Simulation summary

* PbRu3O8 in C2/m, #12, uniaxial strain ∥ [001]: -3%, transverse dimensions constant: GFN1-xTB (tight binding) elastic strain energy 6.631 meV/atom, uniaxial stress σ (positive in tension) -5.534 GPa
* ordered ScIn0.5Ga0.5O3 in Cm, #8, +1.5% [010] uniaxial strain: DFT-HSE06 calculated band gap Eg 4.5 eV
* AuTaO4 in P2/c, #13: DFT-PBE density 9.454 g cm⁻³, average distance from each atom to its closest neighbor 1.967 Å, a 4.854 Å, b 6.141 Å, c-axis lattice parameter 5.225 Å, β angle of the conventional unit cell 94.60 degrees
* IrCoNiSi6 in I4mm, #107: DFT-PBE electronic DOS in a window of about ±0.2 eV centered on the Fermi energy 0.284 states/eV per atom
* ordered Sc0.5Ga0.5N in P4/mmm, #123: AM05 average volume per atom 10 A^3/atom
* GaAlBN3 in Amm2, #38: DFT (LDA) effective mass of electrons 0.36 m_e
* Mg2HfSnO6 in R3, #146: DFT-PBE (remark: without LO-TO splitting) ω_max(Γ) 694 1/cm
* Ag6ZnIn in P4/mmm: PET-MAD-S 1.6 (machine-learned potential) Hill shear modulus 22.23 GPa, Young's modulus E in the Hill approximation 60.99 GPa, C11 92.86 GPa, C12 70.43 GPa, C13 72.94 GPa, C33 94.21 GPa